Formula, Space group, Case, Method, Remark, Result, observed
SnAt2, "P63mc, no. 186", "2D sheet, 2L", DFT-HSE06, -, IP 5.73 eV, -
rock-salt zirconium(III) nitride, -, "zirconium-site vanadium, doped with 12.5% vanadium", DFT-PBEsol, -, density of states within about 0.4 eV of the Fermi energy 0.337 states/eV per atom; near-EF spin polarization 1.79 %; net spin magnetic moment per cell 1.206 Bohr magnetons; maximum local spin moment 1.135 Bohr magnetons, -
SrSn2Te3, "Pmc21, no. 26", "(110) face, d_slab = 8.0 Å", DFT-HSE06, -, theoretical bandgap energy 1.39 eV, -
RbK2LaBr6, R3, "Ba substituting for La, 1 in 4", DFT-PBEsol, -, net spin magnetic moment per cell 1 Bohr magnetons; maximum local spin moment 0.216 Bohr magnetons, -
Ti4In, "Immm, no. 71", "(010) face, d_slab = 5.8 Å", DFT-HSE06, -, density of states within about 0.2 eV of the Fermi energy 0.841 states/eV per atom, -
Tl2Se5, "C2/m, no. 12", -, PET-OMat-S (machine-learned potential), -, volume 29.5 Å^3/atom, -
CaCrMnP2, I-4m2, "Sr substituting for Ca, 1 in 5", DFT-r2SCAN, -, density of states within about 0.4 eV of the Fermi energy 0.467 states/eV per atom; near-EF spin polarization -24.35 %; net spin magnetic moment per cell 18.56 Bohr magnetons; maximum local spin moment 2.179 Bohr magnetons, -
CoCr2Te4, -, "(001) surface slab, ca. 12 Å thick, in the ordered crystal's own setting, outermost Te sites occupied by S", DFT-r2SCAN, -, E_vac − EF 4.98 eV, -
La3Ni2N3P2, "I4/mmm, no. 139", "(100) face, d_slab = 7.5 Å", DFT-PBEsol, -, surface energy 1.52 J m⁻², -
sodium hexachlorozirconate(IV), "R-3, no. 148", "2D sheet, 4L", MS-PBEl, doubtful, CBM effective mass 2.85 m0, -
Ti2CSb, "P63/mmc, no. 194", -, SOGGA, -, density of states within about 0.2 eV of the Fermi energy 0.686 states/eV per atom, -
PdZrAs2, "P4/nmm, no. 129", "(100) face, d_slab = 7.7 Å", DFT-r2SCAN, -, E_vac − EF 4.64 eV, -
Sr3MnFeO7, "I4mm, no. 107", "N_O (next to 1 Fe and 1 Mn), 1 out of 28", DFT-r2SCAN, -, unit-cell parameter a 3.823 Å; unit cell dimension c 20.00 Å; average distance from the dopant site to its 2 nearest neighbors 1.884 Å; volume change per atom 0.059 %, -
Ni6InSb, "P4/mmm, no. 123", "Sb_Ni (q = 0) (next to 8 Ni and 4 Sb), 32-atom host supercell", DFT-r2SCAN, -, average nearest-neighbor outward relaxation at the defect site 0.063 Å; largest host-atom relaxation distance 0.199 Å, -
alpha-elemental boron, -, "Pt_B (7-fold site), 1 out of 48", DFT-HSE06, -, theoretical widest band gap in the vicinity of the Fermi level 0.976 eV; theoretical occupied-unoccupied gap 0.000 eV, undoped B (phase not stated): band gap = 1.5 eV (0 K)
tantalum heminitride, "P-31m, no. 162", "Br_N (site 1 of 2), 1 out of 9", rev-vdW-DF2, doubtful: it includes the strain energy of another functional's geometry, substitution energy 9.61 eV, -
GaAlS3, -, "Vac_S (q = 0) (next to 3 Al and 1 Ga) in a sheet, 20-atom host supercell", DFT (LDA), doubtful, IP 6.16 eV, -
Ba2Cu6P3, "P-62m, no. 189", "(10-10) face, d_slab = 6.7 Å", DFT-r2SCAN, -, mean nearest-neighbour distance 2.455 Å; height difference between the highest and lowest nuclei in the film 4.459 Å; min. internuclear distance 2.251 Å, -
Pb3Sn2SeTe4, I4/mmm, "(100) surface, 8.9 Å film", r²SCAN+rVV10, doubtful: it includes the strain energy of another functional's geometry, surface energy 0.37 J m⁻², -
dimagnesium germanide, "P31m, no. 157", "Pb_Mg (4-fold site), 1 out of 18", DFT (LDA), -, density of states within about 0.4 eV of the Fermi energy 0.288 states/eV per atom, -
InAl3As3Sb, "P1, no. 1", "Sb_Al (q = 0) (next to 2 As and 2 Sb), 32-atom host supercell", DFT-r2SCAN, -, average nearest-neighbor outward relaxation at the defect site 0.275 Å; largest host-atom relaxation distance 0.475 Å, -
SnGe4Si, "Cm, no. 8", "(010) face, H-terminated 6.1 Å slab", HSE12s, -, CBM depth below vacuum 2.96 eV, -
Ag12Zn3Ga, "P4/mmm, no. 123", "Ag_Zn (q = 0) (site 1 of 2), 32-atom host supercell", r²SCAN+SOC, -, density of states within about 0.4 eV of the Fermi energy 0.260 states/eV per atom, -
chromium(III) oxide chloride, "Pmmn, no. 59", "2D sheet, 2L", rev-vdW-DF2, -, net magnetic moment μ 1.00 μB per atom, -